{"formula": "rhombohedral Ba2AgAl", "sg": "R3m, No. 160", "xc": "r2SCAN+rVV10", "shortest Ag–Al distance [angstrom]": 2.75, "shortest Ba–Ag distance [angstrom]": 3.48, "shortest Ba–Al distance [angstrom]": 3.48}
{"formula": "monoclinic Cu2HfTe2Se", "sg": "C2/m, No. 12", "xc": "DFT (r2SCAN)", "shortest Cu–Se distance [angstrom]": 2.42, "shortest Cu–Te distance [angstrom]": 2.57, "shortest Hf–Se distance [angstrom]": 2.64}
{"formula": "rhombohedral PtSiBi", "sg": "R-3m, No. 166", "xc": "r2SCAN+rVV10", "shortest Pt–Si distance [angstrom]": 2.42, "shortest Pt–Bi distance [angstrom]": 2.84}
{"formula": "orthorhombic Ba2YGaTe5", "sg": "Cmc2_1, No. 36", "xc": "r2SCAN+rVV10", "shortest Ga–Te distance [angstrom]": 2.58, "shortest Y–Te distance [angstrom]": 2.99, "shortest Ba–Te distance [angstrom]": 3.42}
{"formula": "rhombohedral Zr3ON", "sg": "R-3, No. 148", "xc": "DFT (r2SCAN)", "shortest Zr–N distance [angstrom]": 2.24, "shortest Zr–O distance [angstrom]": 2.28}
{"formula": "cubic antiperovskite La3AlN", "xc": "r2SCAN+rVV10", "shortest La–N distance [angstrom]": 2.54, "shortest La–Al distance [angstrom]": 3.59}
{"formula": "tetragonal Cd2GeSiAs4", "sg": "I-4, No. 82", "xc": "r2SCAN+rVV10", "shortest Si–As distance [angstrom]": 2.36, "shortest Ge–As distance [angstrom]": 2.44, "shortest Cd–As distance [angstrom]": 2.63}
{"formula": "SnAsSe3", "sg": "P63mc", "xc": "r2SCAN+rVV10", "shortest As–Se distance [angstrom]": 2.64, "shortest Sn–Se distance [angstrom]": 2.72}
{"formula": "orthorhombic Ba2YCu3O7", "sg": "Pmmm, No. 47", "xc": "DFT (r2SCAN)", "shortest Cu–O distance [angstrom]": 1.85, "shortest Y–O distance [angstrom]": 2.38, "shortest Ba–O distance [angstrom]": 2.73}
{"formula": "cubic LuMnRh2", "sg": "Fm-3m, No. 225", "xc": "DFT (r2SCAN)", "shortest Lu–Rh distance [angstrom]": 2.76, "shortest Mn–Rh distance [angstrom]": 2.76}
{"formula": "stannite Ag2CdGeSe4", "sg": "I-42m, No. 121", "xc": "r2SCAN+rVV10", "shortest Ge–Se distance [angstrom]": 2.38, "shortest Ag–Se distance [angstrom]": 2.62, "shortest Cd–Se distance [angstrom]": 2.67}
{"formula": "yttrium gallium garnet (Y3Ga5O12)", "xc": "DFT (r2SCAN)", "shortest Ga–O distance [angstrom]": 1.84, "shortest Y–O distance [angstrom]": 2.34}
{"formula": "KFe(CO)3(CN)3", "sg": "R-3", "xc": "r2SCAN+rVV10", "shortest C–O distance [angstrom]": 1.14, "shortest C–N distance [angstrom]": 1.16, "shortest Fe–C distance [angstrom]": 1.80, "shortest K–N distance [angstrom]": 2.78}
{"formula": "Cu(ClO4)2·8H2O", "sg": "P21/c", "xc": "r2SCAN+rVV10", "shortest H–O distance [angstrom]": 0.97, "shortest Cl–O distance [angstrom]": 1.43, "shortest Cu–O distance [angstrom]": 1.94}
{"formula": "tetragonal EuPtAs", "sg": "I4_1md, No. 109", "xc": "DFT (r2SCAN)", "shortest Pt–As distance [angstrom]": 2.46, "shortest Eu–As distance [angstrom]": 3.22}
{"formula": "tetragonal ScFeC2", "sg": "P4/nmm, No. 129", "xc": "DFT (r2SCAN)", "closest C–C contact distance [angstrom]": 1.38, "shortest Fe–C distance [angstrom]": 2.11, "shortest Sc–C distance [angstrom]": 2.20}
{"formula": "monoclinic Tl2PbNb2O7", "sg": "C2/m, No. 12", "xc": "r2SCAN+rVV10", "shortest Nb–O distance [angstrom]": 1.85, "shortest Tl–O distance [angstrom]": 2.58, "shortest Pb–O distance [angstrom]": 2.76}
{"formula": "rhombohedral Ti5Ga2C3", "sg": "R-3m, No. 166", "xc": "DFT (r2SCAN)", "shortest Ti–C distance [angstrom]": 2.07, "shortest Ti–Ga distance [angstrom]": 2.82}
{"formula": "NiV2O6", "sg": "P-1", "xc": "r2SCAN+U", "shortest V–O distance [angstrom]": 1.61, "shortest Ni–O distance [angstrom]": 1.97}
{"formula": "trigonal PtCuSn2", "sg": "P-3m1, No. 164", "xc": "DFT (r2SCAN)", "shortest Pt–Cu distance [angstrom]": 2.63, "shortest Cu–Sn distance [angstrom]": 2.72}
{"formula": "trigonal AcH2Br", "sg": "P-3m1, No. 164", "xc": "r2SCAN+rVV10", "shortest Ac–H distance [angstrom]": 2.45, "shortest H–Br distance [angstrom]": 3.13}
{"formula": "monoclinic NiS6F2", "sg": "C2/m, No. 12", "xc": "r2SCAN+rVV10", "closest S–S contact distance [angstrom]": 2.04, "shortest Ni–F distance [angstrom]": 2.12}
{"formula": "monoclinic Ba2AlSn2", "sg": "C2/m, No. 12", "xc": "DFT (r2SCAN)", "shortest Al–Sn distance [angstrom]": 2.63, "shortest Ba–Sn distance [angstrom]": 3.64, "shortest Ba–Al distance [angstrom]": 3.66}
{"formula": "rhombohedral YScN2", "sg": "R-3m, No. 166", "xc": "DFT (r2SCAN)", "shortest Sc–N distance [angstrom]": 2.31, "shortest Y–N distance [angstrom]": 2.40}
{"formula": "triclinic CuPtF6", "sg": "P-1, No. 2", "xc": "DFT (r2SCAN)", "shortest Cu–F distance [angstrom]": 1.89, "shortest Pt–F distance [angstrom]": 1.92}
{"formula": "Ti2CF2 MXene", "xc": "r2SCAN+rVV10", "shortest Ti–C distance [angstrom]": 2.09, "shortest Ti–F distance [angstrom]": 2.14}
{"formula": "brownmillerite-type Sr2Co2O5", "sg": "Ima2, No. 46", "xc": "r2SCAN+U", "shortest Co–O distance [angstrom]": 1.81, "shortest Sr–O distance [angstrom]": 2.43}
{"formula": "Ca2LaRu", "sg": "Cmcm", "xc": "r2SCAN+rVV10", "shortest La–Ru distance [angstrom]": 2.54, "shortest Ca–Ru distance [angstrom]": 3.11}
{"formula": "trigonal SbTeBr", "sg": "P3m1, No. 156", "xc": "r2SCAN+rVV10", "shortest Sb–Te distance [angstrom]": 2.96, "shortest Sb–Br distance [angstrom]": 3.05}
{"formula": "triclinic C12H18Cu4I4N4", "sg": "P-1, No. 2", "xc": "r2SCAN+rVV10", "shortest H–C distance [angstrom]": 1.08, "shortest N–C distance [angstrom]": 1.33, "shortest N–Cu distance [angstrom]": 1.99, "shortest Cu–I distance [angstrom]": 2.58}
{"formula": "monoclinic AlS", "sg": "C2/m, No. 12", "xc": "r2SCAN+rVV10", "shortest Al–S distance [angstrom]": 2.31}
{"formula": "Mo2Ni9Zn", "sg": "P4/mmm", "xc": "DFT (r2SCAN)", "shortest Mo–Ni distance [angstrom]": 2.49, "closest Ni–Ni contact distance [angstrom]": 2.52, "shortest Ni–Zn distance [angstrom]": 2.52}